First-principles data

formula	space group	system	functional	remark	result	experimental value
B1 ZrN(001) surface	-	9.1 Å film	DFT-LDA	-	mean density of states in a window of roughly ±0.2 eV centred on E_F 0.437 states/eV per atom	-
tetragonal WSi₂(110) surface	-	11.3 Å film	GGA-PBE	-	mean density of states in a window of roughly ±0.2 eV centred on E_F 0.467 states/eV per atom	-
NiPdGeSi	-	(010)-cut slab, about 12 Å thick (on the ordered crystal's own axes)	r2SCAN meta-GGA	-	mean density of states in a window of roughly ±0.2 eV centred on E_F 0.520 states/eV per atom	-
NiAs-type CuSn(101̄0) surface	P6₃/mmc, hexagonal	3.5 Å film	DFT-LDA	-	mean density of states in a window of roughly ±0.2 eV centred on E_F 0.509 states/eV per atom	-
Ni₂Co	-	(0001)-cut slab, about 12 Å thick ({111} on the underlying cubic axes)	optB88-vdW	-	mean density of states in a window of roughly ±0.2 eV centred on E_F 1.277 states/eV per atom; spin polarization near the Fermi level -75.23 %; maximum site-projected spin moment 1.666 Bohr magnetons	-
IrPtCoAl3	P4mm	-	GGA-PBEsol	-	mean density of states in a window of roughly ±0.2 eV centred on E_F 0.380 states/eV per atom	-
WC-type NbN	P6̄m2, hexagonal	-	rVV10	-	mean density of states in a window of roughly ±0.2 eV centred on E_F 0.110 states/eV per atom	-
Cu2Sb-type AlMnGe	P4/nmm, tetragonal	-	GGA-PBE	-	mean density of states in a window of roughly ±0.2 eV centred on E_F 0.502 states/eV per atom; spin polarization near the Fermi level -43.86 %; maximum site-projected spin moment 1.794 Bohr magnetons	ordered moment 1.7 μB (Cu2Sb type, for Mn, M(I) site)
NaCl-type BiLu(001) surface	-	6.1 Å film	r2SCAN meta-GGA	doubtful	mean density of states in a window of roughly ±0.2 eV centred on E_F 0.056 states/eV per atom	-
RhTe₂(100) surface	Pnnm, orthorhombic	8.1 Å film	GGA-PBE	-	mean density of states in a window of roughly ±0.2 eV centred on E_F 0.642 states/eV per atom	-
PtPd2	I4/mmm	-	WC	-	mean density of states in a window of roughly ±0.2 eV centred on E_F 2.110 states/eV per atom	-
Al₂NiCo(010) surface	Pmc2₁, orthorhombic	9.8 Å film	GGA-PBEsol	-	mean density of states in a window of roughly ±0.2 eV centred on E_F 0.532 states/eV per atom	-